First-principles data

At the DFT-r2SCAN level, AlYTb [Pnma, orthorhombic] (NM calculation) shows a density of 5.71 g cm⁻³ and an electronic DOS g(EF) of 0.777 per eV per atom. According to DFT-r2SCAN, V3CSb [Cmcm] has a density of 6.93 g cm⁻³, an energy relative to competing phases of 92 meV per atom, a cohesive energy of the solid of 5.20 eV/atom and an electronic DOS g(EF) of 0.61 per eV per atom. According to DFT-r2SCAN, YNb2O5N [P21/c] has a density of 5.55 g cm⁻³, an energy relative to competing phases of 77 meV per atom and a cohesive energy of the solid of 6.89 eV/atom. At the DFT-r2SCAN level, GaNb4C3 [P63/mmc, hexagonal] shows a density of 7.69 g cm⁻³, an energy relative to competing phases of -12 meV per atom, a cohesive energy of the solid of 7.09 eV/atom and an electronic DOS g(EF) of 0.28 per eV per atom. At the DFT-r2SCAN level, MoTi4C4N [P63/mmc, hexagonal] shows a density of 5.82 g cm⁻³, an energy relative to competing phases of 13 meV per atom, a cohesive energy of the solid of 7.01 eV/atom and an electronic DOS g(EF) of 0.24 per eV per atom. According to DFT-r2SCAN, ordered Hg0.4Cd0.6Se0.2S0.8 [I-4m2, tetragonal] has a density of 5.97 g cm⁻³, an energy relative to competing phases of 14 meV per atom and a cohesive energy of the solid of 2.42 eV/atom. At the r2SCAN+rVV10 level, ordered Mg0.5Cd0.5Te0.75Se0.25 [Cmm2, orthorhombic] shows a density of 4.75 g cm⁻³, an energy relative to competing phases of 46 meV per atom and a cohesive energy of the solid of 2.90 eV/atom. According to DFT-r2SCAN, PtCeSb [F-43m, cubic] has a density of 9.82 g cm⁻³, an energy relative to competing phases of -63 meV per atom and a cohesive energy of the solid of 5.33 eV/atom. At the DFT-r2SCAN level, CaY2BeO5 [Pnma] shows a density of 5.08 g cm⁻³, an energy relative to competing phases of 97 meV per atom and a cohesive energy of the solid of 6.58 eV/atom. At the DFT-r2SCAN level, Mo2PuSi2C [P4/mmm, tetragonal] shows a density of 8.92 g cm⁻³, an energy relative to competing phases of -15 meV per atom, a cohesive energy of the solid of 5.70 eV/atom and an electronic DOS g(EF) of 0.33 per eV per atom. At the DFT-r2SCAN level, Fe4MnTi [P-3m1, trigonal] shows a density of 7.14 g cm⁻³, an energy relative to competing phases of 88 meV per atom, a cohesive energy of the solid of 4.46 eV/atom and an electronic DOS g(EF) of 0.76 per eV per atom. According to DFT-r2SCAN, Ga2Se3 [R-3c, rhombohedral] has a density of 5.80 g cm⁻³, an energy relative to competing phases of 218 meV per atom, a cohesive energy of the solid of 3.14 eV/atom and an electronic DOS g(EF) of 0.01 per eV per atom. Measurements on Ga2Se3 (phase not stated) find a cohesive energy of 3.37 eV per atom (heats of formation). According to r2SCAN+rVV10, Cu3Dy2KS5 [Cmcm, orthorhombic] has a density of 5.48 g cm⁻³. According to DFT-PBEsol, Cu4O3 [I41/amd] has a density of 6.12 g cm⁻³, an energy relative to competing phases of 24 meV per atom and an electronic DOS g(EF) of 0.17 per eV per atom. Experimentally, it has a density of 6.04 g/cm³ (paramelaconite, tetragonal). At the DFT-r2SCAN level, AlNaK2As2 [Ibam, orthorhombic] shows a density of 2.84 g cm⁻³, an energy relative to competing phases of -62 meV per atom and a cohesive energy of the solid of 2.75 eV/atom. Experiment gives it a density of 2.85 g/cm³ (orthorhombic, X-ray density). At the DFT-r2SCAN level, mattagamite (CoTe2) shows a density of 7.77 g cm⁻³, an energy relative to competing phases of -34 meV per atom, a cohesive energy of the solid of 3.26 eV/atom and an electronic DOS g(EF) of 0.25 per eV per atom. Experimentally, it has a density of 8 g/cm³ (marcasite, from X-ray cell) and a cohesive energy of 3.1 eV per atom (marcasite, atomization enthalpy at 298 K, emf cell).